Calculated properties

- chalcopyrite silver selenogallate (space group I-42d), cell parameters taken from NaGaSe2: PBEsol average distance from each atom to its closest neighbor 2.564 Å, mean distance d_avg of the 4 nearest atoms from the Ag site 2.790 Å
- Pt7PdGeSi7 (space group Pm), +1.5% uniaxial strain along [001], other dimensions held: r²SCAN average distance from each atom to its closest neighbor 2.430 Å, minimum first-shell distance around Si 2.409 Å, first-shell Si bond distance (max.) 2.917 Å
- BiSbS3, 2D form, biaxial strain ε∥ = +2.4%: PBEsol average distance from each atom to its closest neighbor 2.552 Å, vertical height h between the lowest and highest atoms 6.441 Å, minimum first-shell distance around S 2.474 Å, first-shell S bond distance (max.) 2.662 Å
- Pb2TiZrO6 (space group P4/mmm), cell parameters taken from Pb2HfZrO6: PBEsol average distance from each atom to its closest neighbor 2.179 Å, mean distance d_avg of the 6 nearest atoms from the Ti site 2.024 Å
- InGaZnO4 (space group R3m), +2% biaxial strain in the (0001) plane, other dimensions held: PBEsol average distance from each atom to its closest neighbor 2.009 Å, minimum first-shell distance around Zn 1.999 Å, first-shell Zn bond distance (max.) 2.028 Å
- SnPtS4 (space group P2/m), biaxially strained by +2% in the (001) plane, cell otherwise fixed: PBE+D3(BJ) average distance from each atom to its closest neighbor 2.434 Å, minimum first-shell distance around S 2.404 Å, first-shell S bond distance (max.) 2.597 Å
- ZrV4N5 (space group Immm), cell parameters taken from ZrTi4N5: r²SCAN average distance from each atom to its closest neighbor 2.075 Å, mean distance d_avg of the 6 nearest atoms from the V site 2.150 Å
- zinc monoxide, 2D form: PBEsol average distance from each atom to its closest neighbor 1.994 Å, vertical height h between the lowest and highest atoms 0.000 Å, unit-cell parameter a 2.820 Å, mean distance d_avg of the 4 nearest atoms from the Zn site 1.994 Å
- Co4Ag (space group C2), +2.25% shear, axes [100] and [010]: PBEsol average distance from each atom to its closest neighbor 2.393 Å, minimum first-shell distance around Co 2.345 Å, first-shell Co bond distance (max.) 3.003 Å
- Hf5Nb (space group Pmm2), cell parameters taken from Ti5Nb: PBEsol average distance from each atom to its closest neighbor 2.672 Å, average distance from the Hf site to the atoms in its nearest-neighbour shell 2.893 Å
- CaCdPb (space group P-62m), cell parameters taken from CaCdSn: LDA average distance from each atom to its closest neighbor 2.980 Å, mean distance d_avg of the 9 nearest atoms from the Pb site 3.063 Å
- V2Nb3Ta2C7 (space group R3m), -3% [0001] uniaxial strain, lateral dimensions fixed: r²SCAN average distance from each atom to its closest neighbor 2.158 Å, minimum first-shell distance around Nb 2.179 Å, first-shell Nb bond distance (max.) 2.230 Å